Calculated properties

Co₂Hf₇As₂ [Imm2]; DFT (r2SCAN); magnetic moment per atom 0.00 μB per atom
GaNi₃Li₂O₈ [C2/m]; r2SCAN+U; magnetic moment per atom 0.07 μB per atom
NiFe₃P₄ [Pm]; DFT (r2SCAN); magnetic moment per atom 0.20 μB per atom
NpCl₂F₂ [P1̄]; r2SCAN+rVV10; magnetic moment per atom 0.00 μB per atom